Computed values

HSE06 run on HgN2 (C2/m) finished: computed Eg = 0.9 eV
GW (G0W0 from PBE) run on NaNCO (R3m) finished: computed Eg = 7.7 eV